First-principles data

MACE-MPA-0 (machine-learned potential) gives InAl7N5As3 (Pm) a G_H of 41.40 GPa, a Young's modulus (Voigt–Reuss–Hill average) of 111.2 GPa, a frequency of the highest optical mode at Γ in the computed cell of 693.6 cm^-1, a VRH Poisson's ratio of 0.343, a calculated Vickers hardness (empirical relation) of 6.251 GPa and a polycrystalline longitudinal elastic wave velocity v_l of 6.509 km s⁻¹.
PET-OMAD-S (machine-learned potential) predicts that cubic Tl2NaRhF6 (Fm-3m, no. 225) has a G_H of 18.04 GPa, a Young's modulus (Voigt–Reuss–Hill average) of 47.99 GPa, a stiffness matrix element C11 of 85.24 GPa, a stiffness matrix element C12 of 27.81 GPa, a stiffness matrix element C44 of 13.10 GPa and a VRH Poisson's ratio of 0.330.
MACE-MPA-0 (machine-learned potential) predicts that rhombohedral ordered Ga0.25Al0.75Sb0.75As0.25 (R3m, no. 160) has a G_H of 26.17 GPa, a Young's modulus (Voigt–Reuss–Hill average) of 67.71 GPa, a stiffness matrix element C11 of 94.20 GPa, a stiffness matrix element C12 of 36.11 GPa, a stiffness matrix element C13 of 31.88 GPa and a stiffness matrix element C33 of 104.9 GPa.
PET-OMat-S (machine-learned potential) gives rhombohedral In7P2As3Sb2 (R3m, no. 160) a G_H of 22.35 GPa, a Young's modulus (Voigt–Reuss–Hill average) of 57.58 GPa, a stiffness matrix element C11 of 78.63 GPa, a stiffness matrix element C12 of 29.93 GPa, a stiffness matrix element C13 of 25.57 GPa and a stiffness matrix element C33 of 88.21 GPa.
PET-MAD-S 1.6 (machine-learned potential) predicts that Mg2Zn4Se3S2Te (P1) has a G_H of 23.51 GPa, a Young's modulus (Voigt–Reuss–Hill average) of 61.97 GPa, a frequency of the highest optical mode at Γ in the computed cell of 344.5 cm^-1, an alloy formation enthalpy from the P3 parent compounds Mg2Zn4S5Te and Mg2Zn4Se5Te of 6.461 meV per atom, a VRH Poisson's ratio of 0.318 and a polycrystalline longitudinal elastic wave velocity v_l of 4.517 km s⁻¹.
PET-MAD-S 1.6 (machine-learned potential) gives tetragonal AgBiF4 (I4_1/amd, no. 141) a G_H of 25.45 GPa, a Young's modulus (Voigt–Reuss–Hill average) of 69.23 GPa, a stiffness matrix element C11 of 111.8 GPa, a stiffness matrix element C12 of 65.85 GPa, a stiffness matrix element C13 of 61.33 GPa and a stiffness matrix element C33 of 145.4 GPa.
PET-OMAD-S (machine-learned potential) predicts that tetragonal Ir2PdIn2Ga (I4mm, no. 107) has a G_H of 49.79 GPa, a Young's modulus (Voigt–Reuss–Hill average) of 136.1 GPa, a frequency of the highest optical mode at Γ in the computed cell of 210.5 cm^-1, an alloy formation enthalpy from the P4/mmm parent compounds Ir2PdGa3 and Ir2PdIn3 of 26.73 meV per atom, a VRH Poisson's ratio of 0.366 and a polycrystalline longitudinal elastic wave velocity v_l of 4.139 km s⁻¹.
PBEsol predicts that orthorhombic ordered CdS0.75Te0.25 (Cmmm, no. 65) has a G_H of 31.78 GPa, a Young's modulus (Voigt–Reuss–Hill average) of 83.47 GPa, a VRH Poisson's ratio of 0.313, a polycrystalline longitudinal elastic wave velocity v_l of 4.239 km s⁻¹, a v_t (polycrystal) of 2.211 km s⁻¹ and an elastic Debye temperature θ_D of 264.8 K.
PBEsol predicts that triclinic MnGa2S3O (P1, no. 1) has a G_H of 24.59 GPa, a Young's modulus (Voigt–Reuss–Hill average) of 63.79 GPa, a frequency of the highest optical mode at Γ in the computed cell of 574.0 cm^-1, an alloy formation enthalpy from the I-4 parent compounds MnGa2S4 and MnGa2O4 of 25.16 meV per atom, a VRH Poisson's ratio of 0.297 and a polycrystalline longitudinal elastic wave velocity v_l of 4.723 km s⁻¹.
SevenNet-0+D3(BJ) (machine-learned potential) predicts that HfH2SeS (C2/m) has a G_H of 21.08 GPa, a Young's modulus (Voigt–Reuss–Hill average) of 52.76 GPa, a frequency of the highest optical mode at Γ in the computed cell of 4085 cm^-1, a VRH Poisson's ratio of 0.251, a polycrystalline longitudinal elastic wave velocity v_l of 3.315 km s⁻¹ and a v_t (polycrystal) of 1.911 km s⁻¹.
PET-OMAD-S (machine-learned potential) gives monoclinic AgZnGaS3 (Cm, no. 8) a G_H of 25.25 GPa, a Young's modulus (Voigt–Reuss–Hill average) of 67.67 GPa, a VRH Poisson's ratio of 0.340, a polycrystalline longitudinal elastic wave velocity v_l of 4.754 km s⁻¹, a v_t (polycrystal) of 2.342 km s⁻¹ and an elastic Debye temperature θ_D of 286.6 K.
PET-OMAD-S (machine-learned potential) predicts that orthorhombic Ti3Nb3Si4 (Amm2, no. 38) has a G_H of 102.1 GPa, a Young's modulus (Voigt–Reuss–Hill average) of 252.2 GPa, a VRH Poisson's ratio of 0.236, a polycrystalline longitudinal elastic wave velocity v_l of 7.103 km s⁻¹, a v_t (polycrystal) of 4.178 km s⁻¹ and an elastic Debye temperature θ_D of 556.7 K.
PET-MAD-S 1.6 (machine-learned potential) gives tetragonal LiBeSb (P4/nmm, no. 129) a G_H of 34.03 GPa, a Young's modulus (Voigt–Reuss–Hill average) of 83.68 GPa, a stiffness matrix element C11 of 101.5 GPa, a stiffness matrix element C12 of 27.65 GPa, a stiffness matrix element C13 of 27.07 GPa and a stiffness matrix element C33 of 97.88 GPa.
PBEsol predicts that rhombohedral Ga7As4Sb3 (R3m, no. 160) has a G_H of 34.47 GPa, a Young's modulus (Voigt–Reuss–Hill average) of 86.68 GPa, a stiffness matrix element C11 of 108.9 GPa, a stiffness matrix element C12 of 38.24 GPa, a stiffness matrix element C13 of 29.95 GPa and a stiffness matrix element C33 of 122.0 GPa.
PBEsol gives rhombohedral CsSbTe2 (R-3m, no. 166) a G_H of 15.58 GPa, a Young's modulus (Voigt–Reuss–Hill average) of 39.46 GPa, a stiffness matrix element C11 of 48.09 GPa, a stiffness matrix element C12 of 12.27 GPa and a stiffness matrix element C13 of 20.43 GPa.
MACE-MPA-0 (machine-learned potential) predicts that monoclinic NaSr2AcTe4 (P2/m, no. 10) has a G_H of 19.14 GPa, a Young's modulus (Voigt–Reuss–Hill average) of 47.78 GPa, a VRH Poisson's ratio of 0.248, a polycrystalline longitudinal elastic wave velocity v_l of 3.325 km s⁻¹, a v_t (polycrystal) of 1.923 km s⁻¹ and an elastic Debye temperature θ_D of 189.8 K.
MACE-MPA-0 (machine-learned potential) predicts that triclinic TlCdInI5Br (P1, no. 1) has a G_H of 3.94 GPa, a Young's modulus (Voigt–Reuss–Hill average) of 10.68 GPa, a frequency of the highest optical mode at Γ in the computed cell of 145.7 cm^-1, an alloy formation enthalpy from the P312 parent compounds TlCdInBr6 and TlCdInI6 of -2.427 meV per atom, a VRH Poisson's ratio of 0.353 and a polycrystalline longitudinal elastic wave velocity v_l of 1.888 km s⁻¹.
PET-OMat-S (machine-learned potential) gives hexagonal Dy2Ni2Te (P-6m2, no. 187) a G_H of 24.78 GPa, a Young's modulus (Voigt–Reuss–Hill average) of 67.25 GPa, a stiffness matrix element C11 of 105.0 GPa, a stiffness matrix element C12 of 75.21 GPa, a stiffness matrix element C13 of 54.31 GPa and a stiffness matrix element C33 of 127.8 GPa.
EAM (force field) predicts that tetragonal Ti2TaMo3 (P4mm, no. 99) has a G_H of 83.48 GPa, a Young's modulus (Voigt–Reuss–Hill average) of 218.3 GPa, a stiffness matrix element C11 of 284.3 GPa, a stiffness matrix element C12 of 146.0 GPa, a stiffness matrix element C13 of 146.5 GPa and a stiffness matrix element C33 of 254.6 GPa.
MACE-MPA-0 (machine-learned potential) predicts that tetragonal cupric phosphide (Cu3P2) (P-4m2, no. 115) has a G_H of 16.74 GPa, a Young's modulus (Voigt–Reuss–Hill average) of 47.74 GPa, a stiffness matrix element C11 of 133.8 GPa, a stiffness matrix element C12 of 99.87 GPa, a stiffness matrix element C13 of 86.17 GPa and a stiffness matrix element C33 of 158.0 GPa.
PET-OMat-S (machine-learned potential) predicts that Ga2Al2PSb3 (Cm) has a G_H of 31.11 GPa, a Young's modulus (Voigt–Reuss–Hill average) of 77.71 GPa, a VRH Poisson's ratio of 0.249, a calculated Vickers hardness (empirical relation) of 4.697 GPa, a polycrystalline longitudinal elastic wave velocity v_l of 4.577 km s⁻¹ and a v_t (polycrystal) of 2.646 km s⁻¹.
PET-MAD-S 1.6 (machine-learned potential) predicts that rhombohedral SnHg2Zn2Te5 (R3m, no. 160) has a G_H of 11.02 GPa, a Young's modulus (Voigt–Reuss–Hill average) of 30.10 GPa, a stiffness matrix element C11 of 56.19 GPa, a stiffness matrix element C12 of 27.09 GPa, a stiffness matrix element C13 of 25.54 GPa and a stiffness matrix element C33 of 69.13 GPa.
PET-MAD-S 1.6 (machine-learned potential) gives tetragonal Ga4BP5 (I-4m2, no. 119) a G_H of 63.58 GPa, a Young's modulus (Voigt–Reuss–Hill average) of 155.2 GPa, a stiffness matrix element C11 of 183.1 GPa, a stiffness matrix element C12 of 30.10 GPa, a stiffness matrix element C13 of 59.91 GPa and a stiffness matrix element C33 of 166.4 GPa.
PET-OMat-S (machine-learned potential) predicts that orthorhombic TaVAsP (Imm2, no. 44) has a G_H of 95.19 GPa, a Young's modulus (Voigt–Reuss–Hill average) of 241.2 GPa, a VRH Poisson's ratio of 0.267, a polycrystalline longitudinal elastic wave velocity v_l of 5.765 km s⁻¹, a v_t (polycrystal) of 3.252 km s⁻¹ and an elastic Debye temperature θ_D of 431.2 K.